Zr2Ni7 (space group C2/m) / r2SCAN meta-GGA / density of states within about 0.2 eV of the Fermi level 0.803 states/eV per atom
Ta2MnNi (space group P4/mmm) / r2SCAN meta-GGA / density of states within about 0.2 eV of the Fermi level 0.888 states/eV per atom / mean Fermi velocity 3.289 10⁵ m/s
Au2Pd4Sn3 (space group P-1) / r2SCAN meta-GGA / density of states within about 0.2 eV of the Fermi level 0.385 states/eV per atom
fluorite-type AuIn2, +1.8% shear deformation between [001] and [110] / r2SCAN meta-GGA (remark: doubtful: the k-mesh, or the interpolation on it, may be too coarse) / density of states within about 0.2 eV of the Fermi level 0.332 states/eV per atom / mean Fermi velocity 11.99 10⁵ m/s
UPSe (space group P4/nmm) / r2SCAN meta-GGA / density of states within about 0.2 eV of the Fermi level 0.834 states/eV per atom / spin polarisation near the Fermi level 83.87 % / largest spin moment on one atom 2.281 μB [experiment: ordered moment 1.4 μB (ZrSiS type, for U)]
YGe2 (space group I4_1/amd) / BLYP / density of states within about 0.2 eV of the Fermi level 0.347 states/eV per atom
ZrTiIr (space group Imma) / MS-PBEl / density of states within about 0.2 eV of the Fermi level 0.742 states/eV per atom
YHfPt2 (space group P4/mmm) / r2SCAN meta-GGA (remark: doubtful) / density of states within about 0.2 eV of the Fermi level 0.657 states/eV per atom
Sc2MnCo3 (space group Cmmm), cell parameters taken from Sc2MnRh3 / r2SCAN meta-GGA / density of states within about 0.2 eV of the Fermi level 0.846 states/eV per atom / spin polarisation near the Fermi level -40.05 % / largest spin moment on one atom 3.447 μB
Ti2O (space group P4_2/mnm) / rMS-RPBEl / density of states within about 0.2 eV of the Fermi level 0.629 states/eV per atom
Bi2RuAlO6 (space group R-3) / DFT-LDA / density of states within about 0.2 eV of the Fermi level 0.503 states/eV per atom / spin polarisation near the Fermi level -73.19 % / largest spin moment on one atom 0.633 μB
Zr2C (space group P-3m1) / AM05 / density of states within about 0.2 eV of the Fermi level 0.702 states/eV per atom / mean Fermi velocity 2.878 10⁵ m/s
Sc3PtCu2Al3 (space group P-62m) / WC / density of states within about 0.2 eV of the Fermi level 0.585 states/eV per atom
YV2Ru3 (space group P4/mmm), cell parameters taken from YNb2Ru3 / r2SCAN meta-GGA / density of states within about 0.2 eV of the Fermi level 0.837 states/eV per atom
Ba2DyBiO6 (space group Fm-3m), at 4 GPa / rMS-RPBEl / density of states within about 0.2 eV of the Fermi level 0.338 states/eV per atom / spin polarisation near the Fermi level -98.28 % / largest spin moment on one atom 4.852 μB
MnFe2CoNi (space group Fmm2), under uniaxial strain of +2% in the [010] direction, other dimensions fixed / vdW-DF2 / density of states within about 0.2 eV of the Fermi level 1.270 states/eV per atom / spin polarisation near the Fermi level -1.83 % / largest spin moment on one atom 2.138 μB
Sn2GePb (space group P-6m2) / TPSS / density of states within about 0.2 eV of the Fermi level 0.172 states/eV per atom
Sc2AuIn (space group P4/mmm) / GGA-PBEsol / density of states within about 0.2 eV of the Fermi level 0.777 states/eV per atom / mean Fermi velocity 3.371 10⁵ m/s / Young's modulus (Hill average) 81.97 GPa / elastic constant C11 111.2 GPa / elastic constant C12 74.03 GPa / elastic constant C13 83.82 GPa
HfTiNbGe (space group P4mm) / HSE06 hybrid DFT / density of states within about 0.2 eV of the Fermi level 0.560 states/eV per atom / mean Fermi velocity 4.059 10⁵ m/s / shear modulus (Hill average) 49.65 GPa / Young's modulus (Hill average) 133.2 GPa / elastic constant C11 181.7 GPa / elastic constant C12 142.1 GPa
PuSe2 (space group P4/nmm), +1% isotropic strain within the (001) plane / TASK / density of states within about 0.2 eV of the Fermi level 0.907 states/eV per atom / spin polarisation near the Fermi level 85.66 % / largest spin moment on one atom 5.167 μB
NbO2 (space group I4_1/amd) / AM05 / density of states within about 0.2 eV of the Fermi level 0.253 states/eV per atom
HfReSe3Te (space group P3m1) / r2SCAN+rVV10 / density of states within about 0.2 eV of the Fermi level 0.500 states/eV per atom / spin polarisation near the Fermi level 14.55 % / largest spin moment on one atom 1.490 μB
CoMnNi4 (space group Pm) / r2SCAN meta-GGA / density of states within about 0.2 eV of the Fermi level 0.839 states/eV per atom / spin polarisation near the Fermi level -63.17 % / largest spin moment on one atom 3.574 μB
PdWS2Se2 (space group P-3m1) / vdW-DF3-opt1 / density of states within about 0.2 eV of the Fermi level 0.283 states/eV per atom
Ti2Co3NiSiGe3 (space group P1), uniaxially strained by +2% along [100] / DFT-LDA / density of states within about 0.2 eV of the Fermi level 0.814 states/eV per atom
ReAgF6 (space group R-3) / DFT-LDA / density of states within about 0.2 eV of the Fermi level 0.830 states/eV per atom / spin polarisation near the Fermi level 100 % / largest spin moment on one atom 1.396 μB
InYAl (space group P-62m) / mBEEF / density of states within about 0.2 eV of the Fermi level 0.580 states/eV per atom
MgNbCo4Ga2 (space group P4/mmm) / r2SCAN meta-GGA / density of states within about 0.2 eV of the Fermi level 0.497 states/eV per atom / spin polarisation near the Fermi level 44.44 % / largest spin moment on one atom 0.560 μB
Nb3Al (space group P4/mmm) / HSE06 hybrid DFT / density of states within about 0.2 eV of the Fermi level 0.463 states/eV per atom
TiVGe2 (space group Pmm2), -3% isotropic strain within the (100) plane / r2SCAN meta-GGA / density of states within about 0.2 eV of the Fermi level 0.723 states/eV per atom / mean Fermi velocity 3.393 10⁵ m/s / energy relative to the unstrained cell 11.37 meV/atom / mean in-plane stress, positive in tension -2.387 GPa
Sr2PdLiAs2 (space group P-6m2), uniaxially strained by +0.5% along [010] / GGA-PBEsol / density of states within about 0.2 eV of the Fermi level 0.578 states/eV per atom / energy relative to the unstrained cell 0.183 meV/atom / uniaxial stress, positive in tension 0.498 GPa
MoRu2B4 (space group Immm) / WC / density of states within about 0.2 eV of the Fermi level 0.473 states/eV per atom